Calculated properties

* bulk layered hexagonal (P63/mmc) GaN: r2SCAN on r2SCAN+rVV10 geometries (remark: not checked against measurements) formation energy E_f with respect to bulk wurtzite (P63mc) 498.2 meV per cation